DFT results

Crystal, System, Method, Remark, Distance between the attacked Al and the leaving O [Å], Al···H separation of the attacked centre and the guest molecule's attacking atom [Å], Internuclear distance r between the attacking and transferred H atoms of the molecule [Å], Interatomic distance between the departing O and the migrating H [Å]
amorphous phase of Zr2Al2O7, "reaction Al-O + H2 → Al-H + H-O of one molecule with one Al-O bond, final (product) state at a representative Al–O bond (2.08 Å), attacked Al environment 5 O, leaving O environment 2 Al + 2 Zr at 91°, 94° and 109° to the bond", r2SCAN+rVV10, a learned potential made the glass; other bonds change too, 3.19, 1.79, 3.12, 0.97